Simulation summary

transition-state theory on r2SCAN+rVV10 gives the reaction Si2H6(g) + H* → SiH3* + SiH4(g) (exchange with a surface group; the molecule's Si atom gives one of its own H atoms to the leaving group, and takes the surface's) at a surface Si atom at a step's edge on H-terminated Si(001)-(2×1) with nonrebonded SB steps (4.73 nm² cell) (remark: not checked against measurements) a base-10 logarithm of the per-site rate (s⁻¹, per free site) of barrier crossing from the gas at 1 Torr and 400 °C of -8.9, a base-10 logarithm of the per-site rate (s⁻¹, per free site) of barrier crossing from the gas at 1 Torr and 600 °C of -6.3, a base-10 logarithm of the per-site rate (s⁻¹, per free site) of barrier crossing from the gas at 1 Torr and 800 °C of -4.6, a base-10 logarithm of the per-site rate (s⁻¹, per free site) of barrier crossing from the gas at 1 Torr and 1000 °C of -3.4, a log10[k(400 °C)/s⁻¹], starting from the adsorbed state of -0.8 and a log10[k(600 °C)/s⁻¹], starting from the adsorbed state of 2.1.